DFT results

[SCAN] trigonal Ge₂SbGaTe₅ (P3m1, trigonal), P3m1 ordered phase, 30% dissimilar pairs: density of states within about 0.4 eV of the Fermi level = 0.357 states/eV per atom
[PBE+D3(BJ)] orthorhombic W₃NbSe₈ (Pmm2, orthorhombic), uniaxial strain ε = -2% along [100]: density of states within about 0.4 eV of the Fermi level = 0.276 states/eV per atom, energy relative to the unstrained cell = 4.959 meV/atom, uniaxial stress, positive in tension = -3.913 GPa
[DFT (PBEsol)] thiospinel CuTi2S4 (Fd-3m) (remark: doubtful): density of states within about 0.4 eV of the Fermi level = 0.470 states/eV per atom
[r2SCAN+rVV10] PdNi6Cu2Sn3 (P-3m1), -1.5% biaxial strain in the (0001) plane: density of states within about 0.4 eV of the Fermi level = 0.519 states/eV per atom, energy relative to the unstrained cell = 6.602 meV/atom, mean in-plane stress, positive in tension = -5.564 GPa
[DFT (PBEsol)] spinel TiCrCuS₄ (Imma, orthorhombic), +1% biaxial strain in (100), no Poisson relaxation: density of states within about 0.4 eV of the Fermi level = 0.319 states/eV per atom, spin polarisation near the Fermi level = 31.80 %, largest spin moment on one atom = 2.698 μB, energy relative to the unstrained cell = 2.155 meV/atom, mean in-plane stress, positive in tension = 2.297 GPa
[SCAN] C14 TiZn2 (P63/mmc) (remark: doubtful): density of states within about 0.4 eV of the Fermi level = 1.036 states/eV per atom
[DFT (PBE)] trigonal AlVHfC (P3̄m1, trigonal), P3̄m1 ordered phase, 0% dissimilar pairs: density of states within about 0.4 eV of the Fermi level = 0.489 states/eV per atom
[r2SCAN+D3(BJ)-ATM] rhombohedral NbZrHf₂O₈ (R3m, rhombohedral), lattice fixed to that of Hf₂ZrGeO₈ (remark: doubtful): density of states within about 0.4 eV of the Fermi level = 0.323 states/eV per atom